Calculated properties

monoclinic HfO2 [P21/c], interstitial Co, charge +3, spin 1, about Ci symmetry, nucleus: Hf with 7 O at 2.03 to 2.24 Å, 3.0 Å from the atom with the most spin, mean of 2 alike; DD-PBE0 on HSE06 geometries (remark: hardly checked against measurements for such a metal; the isotropic part lacks core polarization); isotropic ¹⁷⁷Hf hyperfine coupling a 7.08 MHz; axial ¹⁷⁷Hf hyperfine coupling b (A∥ = a + 2b) 0.61 MHz